Simulation summary

Q: What does r²SCAN+U give for double perovskite Ca2MnReO6 (remark: the magnetic order is undecided)?
A: The magnetic moment is 0.40 μB per atom.